DFT results

CrTi7(CO3)16 (space group P-1) by r²SCAN -> ρ_calc 2.72 g cm⁻³, signed distance to the hull of all other phases (positive above) 57 meV atom⁻¹, cohesive energy E_c 6.00 eV/atom
orthorhombic Y₂FeC₄ (space group Ibam) by r²SCAN -> calculated energy band gap 0.0 eV; vs expt.: band gap = 0 eV (a metal, no gap)